{"formula": "grain boundary diffusion of Ca along the Σ5 (210)[001] symmetric tilt grain boundary in fcc Rh", "xc": "RPBE", "remark": "the same calculation in r2SCAN missed its lab check", "energy of the substitutional Ca above the most stable state of Ca there [eV]": 0.49, "energy of the pair of substitutional Ca and a vacancy on Rh sites above the most stable state of Ca there [eV]": 0.00, "energy of the Ca interstitial or interstitialcy above the most stable state of Ca there [eV]": 1.40}